Simulation summary

Crystal	Space group	Method	Crystallographic density Dx [g/cm^3]	Average nearest-neighbor distance ⟨dNN⟩ [Å]	Lattice parameter along the a axis [Å]	Lattice parameter c [Å]	Average Cl-site bond length (5 nearest neighbors) [Å]	lab value
hexagonal rubidium chloride (RbCl)	P63/mmc	DFT (PBE)	2.179	3.269	5.662	6.638	3.289	RbCl (Fm-3m): density = 2.82 g/cm³ (298 K)